First-principles data

With r2SCAN0, we obtain for the (100) surface of MgBi2O6 (space group P42/mnm) (7.3 Å film) an EA of 6.59 eV.
With r2SCAN+rVV10, we obtain for GeSb₂Te₄ (space group #160) (remark: doubtful: it includes the strain energy of another functional's geometry) an E_f of -0.09 eV atom⁻¹. Measurements on GeSb2Te4 (layered tetradymite-like, R-3m) find a formation enthalpy of -79.14 kJ/mol (298 K, silver-saturated, extrapolated from 455-505 K, EMF of galvanic cells).
Calculations on a (010)-oriented Sn₃GeSi₂ surface (space group #44) (film thickness: 6.5 Å, termination: H) with PET-OMAD-S (machine-learned potential) yield a surface energy referenced to the bulk and molecular H₂ of 0.340 J/m2.
Calculations on a neutral N vacancy (VN) (next to 6 Sc) in Sc₅InN₆ (space group #12) (calculated in a cell of 36 atoms) with PBEsol yield a mean outward relaxation of the nearest neighbours around the defect of 0.088 Å and a largest displacement magnitude among host-lattice atoms of 0.108 Å.